Simulation summary

| Crystal | Case | Functional | Remark | Thermodynamic threshold energy at 0 K [eV] |
|---|---|---|---|---|
| gas-phase ion-pair formation e⁻ + Si(OMe)3(OAc) → Si(OMe)2(OAc)⁺ + OCH3⁻ + e⁻ | - | PBE0-D3(BJ)//ωB97X-D3(BJ) | not checked against measurements | 8.91 |
| polar dissociation of an isolated RuF2(CO)2 molecule to RuF2(CO)⁻ and CO⁺ by electron impact | - | CCSD(T)//ωB97X-D3(BJ) | not checked against measurements; a ground state's spin is unsure | 12.39 |
| the gas-phase ion-pair formation e⁻ + RuF(CO)3 → Ru(CO)3⁺ + F⁻ + e⁻ | - | PBE0-D3(BJ)//ωB97X-D3(BJ) | not checked against measurements | 8.38 |
| electron-attachment-induced cleavage of vapor-phase GaH2F into neutral GaH2 and the atomic fluorine anion | - | r²SCAN-D4//ωB97X-D3(BJ) | not checked against measurements | 2.33 |
| gas-phase dissociative electron attachment e⁻ + HCOF → FCO⁻ (much stretched) + H | - | r²SCAN-D4//ωB97X-D3(BJ) | not checked against measurements | 2.02 |
| the gas-phase dissociative ionization e⁻ + B(PH3) → B + PH3⁺ + 2 e⁻ | - | ωB97M-V//ωB97X-D3(BJ) | not checked against measurements; a ground state's spin is unsure | 10.23 |
| dissociative electron ionisation of an isolated SiHFBr molecule giving neutral SiFBr, H⁺ and 2 outgoing electrons | - | B2GP-PLYP-D3(BJ)//ωB97X-D3(BJ) | not checked against measurements | 15.47 |
| the gas-phase dissociative ionization e⁻ + SiHF2Br → SiHF2 + Br⁺ + 2 e⁻ | - | ωB97M-V//ωB97X-D3(BJ) | not checked against measurements | 15.92 |
| gas-phase dissociative electron attachment e⁻ + SeMe(vinyl) → SeMe + C2H3⁻ | - | r²SCAN-D4//ωB97X-D3(BJ) | not checked against measurements | 2.52 |
| Li⁺ + Cl⁻ ion-pair channel in gas-phase electron–LiCl collisions | - | PBE0-D3(BJ)//ωB97X-D3(BJ) | not checked against measurements | 6.67 |
| Br⁻ + TiClBr⁺ ion-pair channel of gas-phase TiClBr2 under electron impact | - | B2GP-PLYP-D3(BJ)//ωB97X-D3(BJ) | not checked against measurements | 8.62 |
| H⁻ + RuO2⁺ ion-pair channel of gas-phase RuO2H under electron impact | - | r²SCAN-D4//ωB97X-D3(BJ) | not checked against measurements | 11.93 |
| gas-phase dissociative ionization e⁻ + SiH2(thf) → SiH(thf)⁺ + H + 2 e⁻ | thf: tetrahydrofuran | CCSD(T)//ωB97X-D3(BJ) | not checked against measurements | 8.92 |
| gas-phase dissociative electron attachment e⁻ + SiMe3(NHtBu) → SiMe2(NHtBu)⁻ + CH3 | - | ωB97M-V//ωB97X-D3(BJ) | not checked against measurements | 3.04 |
| gas-phase dissociative electron attachment e⁻ + SiCl2(NHtBu) → SiCl2 + NHtBu⁻ | - | PBE0-D3(BJ)//ωB97X-D3(BJ) | not checked against measurements | 2.03 |
| the gas-phase dissociative ionization e⁻ + GaF3(thf) → GaF2(thf) + F⁺ + 2 e⁻ | thf: tetrahydrofuran | B2GP-PLYP-D3(BJ)//ωB97X-D3(BJ) | not checked against measurements | 23.00 |
| the gas-phase dissociative electron attachment e⁻ + TiPhCl3 → TiCl3 + Ph⁻ | - | B2GP-PLYP-D3(BJ)//ωB97X-D3(BJ) | not checked against measurements | 1.87 |
| the gas-phase dissociative ionization e⁻ + SnMe3(SiCl3) → SnMe3⁺ + SiCl3 + 2 e⁻ | - | B2GP-PLYP-D3(BJ)//ωB97X-D3(BJ) | not checked against measurements | 9.37 |
| dissociative electron ionisation of an isolated C2H5F molecule giving neutral CH3CHF, H⁺ and 2 outgoing electrons | parent molecule: fluoroethane | r²SCAN-D4//ωB97X-D3(BJ) | - | 17.55 |
| gas-phase dissociative electron attachment e⁻ + SnCl(OEt) → Sn(OEt) + Cl⁻ | - | ωB97M-V//ωB97X-D3(BJ) | not checked against measurements | 0.60 |
| THF-loss channel leading to SnCl4⁻ in gas-phase DEA to SnCl4·THF | thf: tetrahydrofuran | B2GP-PLYP-D3(BJ)//ωB97X-D3(BJ) | not checked against measurements | -1.85 |
| the gas-phase dissociative electron attachment e⁻ + EtCOOH → CH2C(O)OH⁻ + CH3 | parent molecule: propionic acid | PBE0-D3(BJ)//ωB97X-D3(BJ) | not checked against measurements | 1.94 |
| gas-phase dissociative electron attachment e⁻ + HNsBu2 → CH3CHNHCH(CH3)CH2CH3⁻ + C2H5 | parent molecule: di-sec-butylamine | ωB97M-V//ωB97X-D3(BJ) | not checked against measurements | 3.67 |
| reaction NiI(NH2)(g) + e⁻ → NiI⁻(g) + NH2(g) | - | B2GP-PLYP-D3(BJ)//ωB97X-D3(BJ) | not checked against measurements; a ground state's spin is unsure; an electronic state is unsure | 1.83 |
| electron-attachment-induced cleavage of vapor-phase TiClBr3 into neutral TiClBr2 and the atomic bromine anion | - | ωB97M-V//ωB97X-D3(BJ) | not checked against measurements; unsure, as CCSD(T) disagrees | -0.39 |
| the gas-phase ion-pair formation e⁻ + AlMe2(OCH2CF3) → AlMe2⁺ + OCH2CF3⁻ + e⁻ | - | PBE0-D3(BJ)//ωB97X-D3(BJ) | not checked against measurements | 8.77 |
| electron-attachment-induced cleavage of vapor-phase GeCl3(NCO) into neutral GeCl2(NCO) and the atomic chlorine anion | - | r²SCAN-D4//ωB97X-D3(BJ) | not checked against measurements | 0.18 |
| the gas-phase dissociative ionization e⁻ + Ti(iPr)Cl3 → TiCl3⁺ + iPr + 2 e⁻ | - | B2GP-PLYP-D3(BJ)//ωB97X-D3(BJ) | not checked against measurements | 10.94 |
| gas-phase dissociative electron attachment e⁻ + WCl5(SMe2) → WCl4(SMe2) + Cl⁻ | - | PBE0-D3(BJ)//ωB97X-D3(BJ) | not checked against measurements | -0.86 |
| dissociative ionization of gaseous Rh(CO)2 by electron impact to give Rh(CO) + CO⁺ + 2 e⁻ | - | CCSD(T)//ωB97X-D3(BJ) | not checked against measurements | 15.47 |
| dissociative attachment process e + RuCl2(CO)3 → Cl + RuCl(CO)3⁻ in the gas phase | - | PBE0-D3(BJ)//ωB97X-D3(BJ) | not checked against measurements | 0.20 |
| the gas-phase dissociative electron attachment e⁻ + IrO2(OH)2 → IrO2(OH) + OH⁻ | - | ωB97M-V//ωB97X-D3(BJ) | not checked against measurements | -0.10 |